Formula, Symmetry, System, Theory, Remark, Result
rutile germanium dioxide, P4_2/mnm, (H_{i} + H_{i}) complex, hybrid DFT (HSE06), -, total magnetic moment in charge state +2 0 Bohr magnetons
anti-bixbyite calcium nitride, -, "(1 1 1) facet, 3 Ca termination above 3 Ca and 3 Ca, from the bulk band edges", hybrid DFT (HSE06), -, ionisation energy 2.81 eV
ordered CuIn0.5Ga0.5Se2, I-42m, "(1 0 2) facet, Se termination above Cu2InGaSe2, from the bulk band edges", hybrid DFT (HSE06), -, ionisation energy 5.58 eV
Mg4Sb2O9, P-3c1, interstitial O, r²SCAN with HSE06 band edges, -, charge-state transition level (+2/+1) referenced to the VBM 0.64 eV; charge-state transition level (+2/+1) under the CBM 4.18 eV; charge-state transition level (+1/0) referenced to the VBM 1.03 eV; charge-state transition level (+1/0) under the CBM 3.79 eV; charge-state transition level (0/-2) referenced to the VBM 3.69 eV; charge-state transition level (0/-2) under the CBM 1.14 eV
wurtzite aluminum nitride, -, "tin diffusing interstitially, charge state 0", hybrid DFT (HSE06), "r2SCAN's barrier changed by +0.33 eV from the smaller supercell to the larger, so it may not be converged in the cell's size; r2SCAN's value in the smaller cell, where this and the later corrections are taken, differs from the larger cell's by 0.35 eV; this method missed its lab check", energy barrier for diffusion within the (0 0 1) plane 1.29 eV
fergusonite gadolinium niobate, -, "(0 1 0) facet, 2 O termination above Gd", DFT (r2SCAN), -, local magnetic moment of the topmost Gd atoms 6.85 Bohr magnetons
wurtz-stannite Cu2CdSiS4, -, point defect In_{Cd}, hybrid DFT (HSE06), -, charge-state transition level (+1/0) referenced to the VBM 1.62 eV; charge-state transition level (+1/0) under the CBM 0.72 eV; charge-state transition level (0/-1) referenced to the VBM 1.72 eV; charge-state transition level (0/-1) under the CBM 0.61 eV
NdPS, Pnma, "point defect F_{S}, Wyckoff 4c, x = 0.01, y = 0.25, z = 0.32, in the chemical potential limit that most favors the defect", r²SCAN with HSE06 band edges, -, formation energy E_f of the defect with charge +1 for a Fermi level at the top of the valence band 0.15 eV; formation energy E_f of the defect with charge 0 for a Fermi level at the top of the valence band 0.90 eV
V5Te8, C2/m, -, r²SCAN+rVV10, -, theoretical VBM–CBM gap 0.00 eV
Mg2CdS3, Fdd2, point defect H_{i}, r²SCAN with HSE06 band edges, -, charge-state transition level (+1/-1) referenced to the VBM 2.38 eV; charge-state transition level (+1/-1) under the CBM 1.19 eV
alpha-cesium chloride, Pm-3m, "(2 1 1) facet, a half-occupied layer of CsCl termination above CsCl, from the bulk band edges", hybrid DFT (HSE06), -, electron affinity -0.06 eV
Y3Au3Sb4, I-43d, point defect Vac_{Sb}, r²SCAN with HSE06 band edges, further charges may be stable, number of unpaired spins in charge state +1 0.00; number of unpaired spins in charge state 0 1; number of unpaired spins in charge state -2 1